Compound  Space group  Case  Method  Remark  Result
cubic Y2O3  Ia-3  H–O defect pair (H(i)–O(i)), charge +1, C1 symmetry, local vibrational mode: the 3rd highest of 4, mainly a stretch of O-O  PBEsol at r2SCAN's lattice  its lab check passed, but had no case like this; the structure may be metastable in r2SCAN  ν_harm 903 cm^-1
amorphous In-Ga-Zn-O (In:Ga:Zn = 5:1:3)  -  In atom (bonded to 5 O; 3.99 Å from the defect) at interstitial H (charge -1; as H on metal; nearest metals In at 2.0 Å, In at 2.0 Å, Zn at 2.6 Å, Zn at 3.0 Å and Ga at 3.2 Å)  HSE06 on r2SCAN geometries  such values missed their lab check, which had only other elements; a learned potential made the glass; usually not the lowest form at this charge; the sign means little, as η is near 1  quadrupole coupling constant C_Q of ¹¹⁵In -115 MHz